We ran RPBE on 6-atom Nb cluster on the Rh(111) surface (most stable configuration found, no reaction with the surface) (remark: the same calculation in r2SCAN+rVV10 missed its lab check) and found that its average adatom–adatom binding energy per atom of the cluster, isolated-adatom reference (positive = attractive) is -0.25 eV, its E_detach (one atom to an isolated adatom) is -0.18 eV, its energy per metal atom referenced to the bulk phase of the metal is 0.26 eV, its binding energy per atom relative to free atoms (positive = bound) is 6.12 eV, its energy to split into supported clusters of 4 and 2 atoms is 0.03 eV and its energy to split into supported clusters of 3 and 3 atoms is -0.11 eV.